DFT results

Ba₄Pt (P2/m) by r²SCAN+rVV10 -> E_form -0.44 eV per atom
ilmenite-type NiMnO₃, (0001) facet by r²SCAN+U -> γ_surf 1.05 J/m^2
Li3Pt3As2 (Cmcm) by DFT-r2SCAN -> magnetization M 0.00 μB per atom
Rb₂LiYI₆ (Fm3̄m), (111) facet by DFT-r2SCAN -> γ_surf 0.10 J/m^2
Sc₃Ti₅N₈ (R3̄m) by r²SCAN+rVV10 -> bulk modulus B0 268 GPa
wurtzite-stannite CZGeS (Pmn2₁) by HSE06+D3 -> V/N 18.1 Å³/atom
Hf₂Ni₃Rh₃ (Pmmm) by DFT-r2SCAN -> density 12.53 g/cc, E_compound − E_competing phases 0 meV/atom, E_coh per atom 6.03 eV per atom, total DOS at the Fermi energy 0.42 per eV per atom
epsilon-dititanium nitride (P4₂/mnm) by DFT-r2SCAN -> shear modulus of elasticity 123 GPa, Young's modulus of elasticity 310 GPa
Sr₂LaPt (P4/nmm), Hᵢ defect by DFT-r2SCAN -> binding energy of a single interstitial H atom 1.06 eV, change in cell volume induced by one extra hydrogen atom -0.5 Å³, Δμ_tot of the cell upon incorporation of a single H atom 0.78 μ_B
Zr₃NiAs₂ (Pnma), Nᵢ defect by DFT-r2SCAN -> binding energy of a single interstitial N atom 2.58 eV, change in cell volume induced by one extra nitrogen atom 7.5 Å³, Δμ_tot of the cell upon incorporation of a single N atom 0.00 μ_B
Ir₂In₃ (P3̄m1), (011̄1) facet by DFT-r2SCAN -> γ_surf 1.08 J/m^2
orthorhombic platinum monogermanide, (101) facet by DFT-r2SCAN -> E_vac − EF 5.02 eV
RhIr4 (I4/m) by r²SCAN+rVV10 -> E_form -0.02 eV per atom
ZrPdAs (Pmmn), (001) facet by DFT-r2SCAN -> E_vac − EF 3.87 eV
La₃AgSn₃ (C2/m), (001) facet by DFT-PBEsol -> γ_surf 0.92 J/m^2
V₂SiO₅ (P1̄) by DFT-r2SCAN -> E_form -2.77 eV per atom